Calculated properties

Compound & Space group & Case & Functional & Remark & m$_e$* [mₑ] \\
\hline
ReLaRb$_2$N$_4$ & I$\bar{4}$ & - & vdW-DF3-opt2 & - & 0.63 \\
Cu$_2$SiS$_2$Se & Imm2 & - & PBEsol & doubtful: the gap is so narrow that the bands may be inverted & 0.30 \\
rhombohedral lanthanum gallium oxide & - & +5.4% shear strain between [0001] and [1-100] & HSE06 & - & 0.45 \\
GaYBr$_6$ & Fm$\bar{3}$m & - & PBEsol & - & 0.24 \\
Al$_3$GaBN$_5$ & Cm & - & PBEsol & - & 0.39 \\
La3AgO6 & P2/m & - & PBEsol & doubtful & 1.81 \\
Cs2SeCl2Br4 & I4/mmm & - & PBEsol & - & 0.44 \\
GaAu$_2$AsSe$_4$ & I$\bar{4}$ & - & PBEsol & doubtful: the gap is so narrow that the bands may be inverted & 0.22 \\
Zn$_2$STe & I$\bar{4}$2d & - & PBEsol+D3(BJ) & - & 0.12 \\
Ga7AlSe8 & P3m1 & - & LDA & - & 0.12 \\
Bi$_2$STe$_2$ & P2/m & - & rev-vdW-DF2 & - & 0.18 \\
LiSb$_3$O$_4$Br$_2$ & Amm2 & -1% biaxial strain in the (100) plane & r²SCAN+D4+SOC & - & 0.54 \\